Calculated properties

rev-vdW-DF2 predicts that an ordered monolayer of the carboxylic acid C12H24O2 (R-COOH → RCOO* + H*, R = undecyl, H* on a surface anion) on bare α-Al2O3(0001) (5.11 molecules per nm², 1 per cell) (remark: this kind of calculation missed its lab check; such tilts were far too large) has a chain tilt angle from the surface normal of 31 degrees.

rev-vdW-DF2 gives an ordered monolayer of the thiol C11H25NS (R-SH → RS* + ½ H2, R = 11-aminoundecyl) on adsorbate-free Au(111) surface (4.58 × 10¹⁴ molecules/cm², 1 per cell) (remark: this kind of calculation missed its lab check; without the metal adatoms that real thiolates bind; such tilts were far too large; without the herringbone reconstruction) a chain tilt angle from the surface normal of 39 degrees.

rev-vdW-DF2 predicts that an ordered monolayer of the phosphonic acid C11H25O4P (R-PO(OH)2 → RPO3H* + H*, R = 11-hydroxyundecyl, H* on a surface anion) on clean (-111) surface of monoclinic HfO2 (2.29 × 10¹⁴ molecules/cm², 1 per cell) (remark: this kind of calculation missed its lab check; such tilts were far too large; protons moved, so the layer isn't quite the equation's product) has a chain tilt angle from the surface normal of 66 degrees.

rev-vdW-DF2 predicts that an ordered monolayer of the carboxylic acid C13H10O2 (R-COOH → RCOO* + H*, R = biphenyl-4-yl, H* on a surface anion) on clean (001) surface of monoclinic WO3 (1.84 × 10¹⁴ molecules/cm², 1 per cell) (remark: this kind of calculation missed its lab check; such tilts were far too large; protons moved, so the layer isn't quite the equation's product) has a chain tilt angle from the surface normal of 69 degrees.

rev-vdW-DF2 predicts that an ordered monolayer of the carboxylic acid C12H24O2 (R-COOH → RCOO* + ½ H2, R = undecyl) on adsorbate-free Cu(111) surface (3.64 × 10¹⁴ molecules/cm², 1 per cell) (remark: this kind of calculation missed its lab check; such tilts were far too large) has a chain tilt angle from the surface normal of 48 degrees.

rev-vdW-DF2 gives an ordered monolayer of the carboxylic acid C7H5F9O2 (R-COOH → RCOO* + H*, R = 1H,1H,2H,2H-perfluorohexyl, H* on a surface anion) on clean Cu2O(111) (3.23 × 10¹⁴ molecules/cm², 1 per cell) (remark: this kind of calculation missed its lab check; such tilts were far too large; a non-stoichiometric surface may be more stable; protons moved, so the layer isn't quite the equation's product; includes a rearrangement of the surface) a chain tilt angle from the surface normal of 43 degrees.

rev-vdW-DF2 predicts that an ordered monolayer of the sulfonic acid C4H10O3S (R-SO3H → RSO3* + ½ H2, R = butyl) on adsorbate-free Mo(110) surface (4.77 × 10¹⁴ molecules/cm², 1 per cell) (remark: this kind of calculation missed its lab check; such tilts were far too large) has a chain tilt angle from the surface normal of 40 degrees.

rev-vdW-DF2 predicts that an ordered monolayer of the thiol C11H22S (R-SH → RS* + ½ H2, R = undec-10-enyl) on adsorbate-free Ru(0001) surface (5.29 × 10¹⁴ molecules/cm², 1 per cell) (remark: this kind of calculation missed its lab check; such tilts were far too large) has a chain tilt angle from the surface normal of 7 degrees.

rev-vdW-DF2 predicts that an ordered monolayer of the thiol C18H38S (R-SH → RS* + ½ H2, R = octadecyl) on bare Ir(111) (5.24 molecules per nm², 1 per cell) (remark: this kind of calculation missed its lab check; such tilts were far too large) has a chain tilt angle from the surface normal of 9 degrees.

rev-vdW-DF2 gives an ordered monolayer of the carboxylic acid C12H24O2 (R-COOH → RCOO* + ½ H2, R = undecyl) on adsorbate-free W(110) surface (4.72 × 10¹⁴ molecules/cm², 1 per cell) (remark: this kind of calculation missed its lab check; such tilts were far too large) a chain tilt angle from the surface normal of 33 degrees.

rev-vdW-DF2 predicts that an ordered monolayer of the thiol C8H18S (R-SH → RS* + ½ H2, R = octyl) on adsorbate-free Co(0001) surface (4.76 × 10¹⁴ molecules/cm², 1 per cell) (remark: this kind of calculation missed its lab check; such tilts were far too large) has a chain tilt angle from the surface normal of 38 degrees.

rev-vdW-DF2 gives an ordered monolayer of the phosphonic acid C12H27O3P (R-PO(OH)2 → RPO3* + H2, R = dodecyl) on clean TiN(100) (3.74 × 10¹⁴ molecules/cm², 1 per cell) (remark: this kind of calculation missed its lab check; such tilts were far too large) a chain tilt angle from the surface normal of 47 degrees.

rev-vdW-DF2 gives an ordered monolayer of the thiol C12H26S (R-SH → RS* + H*, R = dodecyl, H* on a surface anion) on clean AlN(10-10) (3.24 × 10¹⁴ molecules/cm², 1 per cell) (remark: this kind of calculation missed its lab check; such tilts were far too large) a chain tilt angle from the surface normal of 52 degrees.